Calculated properties

tetragonal Tm₂SnTe (I4₁/amd)
functional: r²SCAN+rVV10
remark: 4f moments left out
net magnetization: 0.00 μB per atom

SrCu2Si2 (I4/mmm)
functional: r2SCAN meta-GGA
compression modulus: 92 GPa

Ba3GeO5 (P4/ncc)
functional: r2SCAN meta-GGA
compression modulus: 62 GPa

hexagonal LaCu₄Al₆ (P6̄m2), neutral Va_Cu, Cu-rich
functional: r2SCAN meta-GGA
defect formation energy: 1.19 eV

Ba5Ga6O14 (Cmc21)
functional: r²SCAN, with faces that a learned potential relaxed and DFT didn't
5 nm particle formation energy from slabs optimized with a machine learning potential rather than DFT: -2.379 eV atom⁻¹

rutile SnO2 (P42/mnm)
functional: G0W0 with spin-orbit coupling
calculated E_gap: 3.31 eV
observed: band gap 3.5 eV (approximate)

Pb3O2Br2 (Pnma)
functional: derived from HSE06, and from the study of self-trapping (r²SCAN+rVV10, with the carrier's self-interaction removed)
calculated bandgap minus the depth of the self-trapped hole (STH) level: 2.04 eV

La3BiO2 (I4/mmm), (001) surface
functional: r2SCAN meta-GGA
surface formation energy: 0.69 J m-2

Cu7Au (Fm-3m)
functional: r²SCAN+rVV10
formation energy from the elements: 0.01 eV atom⁻¹

TiSn2 (Fddd), (011) surface
functional: the study of adsorption in HSE06+D4 (starting from r²SCAN's structures)
energy of adsorption of oxygen from D4-corrected HSE06: -0.99 eV

tetragonal MnCo₅Ga₂(100) surface (I4/mmm)
functional: RPBE
RPBE-calculated hydrogen adsorption energy ΔE_H*: -0.55 eV
RPBE-calculated sulfur adsorption energy ΔE_S*: -1.99 eV
RPBE adsorption energy of H relative to that of S: 1.45 eV

TiNi3-type ThPd₃(202̄1) surface (P6₃/mmc)
functional: r2SCAN meta-GGA
surface formation energy: 1.53 J m-2